Computed values

WTiO<sub>4</sub> (Cmmm, no. 65) | DFT-LDA | longest W–neighbour distance in the first coordination sphere 2.000 angstrom
WMoAsP (Pmm2, no. 25), uniaxial [010] strain of +3% | GGA-PBE | longest W–neighbour distance in the first coordination sphere 2.602 angstrom | mean lateral strain ε<sub>lat</sub> -1.155 %